Computed values

With r2SCAN+rVV10, we obtain for ordered Sn0.1Ge0.9 [P-1] a crystal density of 5.41 g/cm^3, an E_hull (compound itself excluded from the hull) of 17 meV atom⁻¹ and an energy of cohesion of 3.98 eV per atom.